optPBE-vdW gives beta-HgS (under biaxial strain of +3% in the (001) plane, other dimensions fixed) a minimum optical phonon frequency ω_min at the Γ point (imaginary modes negative) of 122.3 cm^-1.